DFT results

Formula  Symmetry  Method  G [GPa]  E [GPa]
tetragonal BaCNNb  P4/nmm  r2SCAN  39  104
cubic Cu7IrPd12Pt12  Pm-3m  r2SCAN  68  184